bare AlN(10-10), band of the rock of CH3 bonded to N (the 4th highest in wavenumber of 4 such; one mode per cell) at the reacting site after the step SiMe3(NMe2) → SiMe3* + NMe2*, 0.9 nm² cell
functional: r2SCAN+rVV10
remark: not checked against measurements; the product may have lower forms
infrared intensity (per cell, field normal to the surface): 0.0 km/mol